DFT results

r2SCAN predicts that monoclinic Cs2La2Ta3NbO14 in No. 8 has an energy of formation of -3.2 eV/atom. HSE06 gives triclinic LiNb6O12 in No. 2 a computed band gap of 0.0 eV. r2SCAN predicts that a (111) slab of monoclinic Pb2TiOF6 in No. 12 has a surface energy of 0.3 J/m2. r2SCAN predicts that tetragonal Mn8Pt7Be in No. 139 has an energy of formation of -0.6 eV/atom. HSEsol gives orthorhombic ZnBeSe2 in No. 26 a net moment of 0.0 μB/atom. HSE06 predicts that rhombohedral Ba8PdTa16O24(PO3)(PO4)15 in No. 146 has a computed band gap of 2.5 eV. DD-r²SCANH with spin-orbit coupling gives tetragonal ordered AlSb0.5As0.5 in No. 115 an excess of the least direct gap over the band gap by DD-r2SCANH of 0.00 eV. r2SCAN predicts that monoclinic Ti2Si2PSe in No. 11 has a net moment of 0.0 μB/atom. r2SCAN gives a (100) slab of orthorhombic Hf3BO in No. 62 a surface energy of 2.0 J/m2. r2SCAN predicts that Cu4Mg7GaAl4Se16 in P-4 has a net moment of 0.0 μB/atom. HSE06 predicts that monoclinic Mg4HgAl2Se8 in No. 3 has a computed least direct gap of 2.49 eV and a computed band gap with spin-orbit coupling of 2.40 eV. r2SCAN gives monoclinic Tl4Nb2S11 in No. 5 a computed least direct gap of 1.48 eV and a computed band gap with spin-orbit coupling of 1.36 eV.